Calculated properties

1. wurtzite gallium nitride, silicon-on-nitrogen substitution, charge 0, 1 unpaired e⁻, defect conc. 1E20/cm³: PBEsol (partly with r2SCAN force constants) + T-matrix and Boltzmann transport (remark: the same calculation in r2SCAN missed its lab check; leaves out scattering by the defect's spin or reorientation; the change in the bonds probably reaches beyond the atoms calculated; from a small supercell, whose images affect the defect strongly) average phonon-defect scattering rate at 1 THz due to the mass difference only 0.0019 ns⁻¹, average phonon-defect scattering rate at 1.5 THz due to the mass difference only 0.0098 ns⁻¹, average phonon-defect scattering rate at 2 THz due to the mass difference only 0.031 ns⁻¹, average phonon-defect scattering rate at 3 THz due to the mass difference only 0.17 ns⁻¹, average phonon-defect scattering rate at 4 THz due to the mass difference only 0.78 ns⁻¹, average phonon-defect scattering rate at 6 THz due to the mass difference only 0.77 ns⁻¹
2. zinc blende gallium arsenide (No. 216), niobium-on-gallium substitution, 1 × 10²⁰ cm⁻³ defects in the +1 charge state, 1 unpaired electron each, excluding scattering by free carriers: HSE06 (partly with r2SCAN force constants) + T-matrix and Boltzmann transport (remark: the same calculation in r2SCAN missed its lab check on dopants that give free carriers; leaves out scattering by the defect's spin or reorientation; from a small supercell, whose images affect the defect strongly) average phonon-defect scattering rate at 0.5 THz due to the mass difference only 0.0012 ns⁻¹, average phonon-defect scattering rate at 1 THz due to the mass difference only 0.024 ns⁻¹, average phonon-defect scattering rate at 1.5 THz due to the mass difference only 0.22 ns⁻¹, average phonon-defect scattering rate at 2 THz due to the mass difference only 2.1 ns⁻¹, average phonon-defect scattering rate at 3 THz due to the mass difference only 3.5 ns⁻¹, average phonon-defect scattering rate at 4 THz due to the mass difference only 0.58 ns⁻¹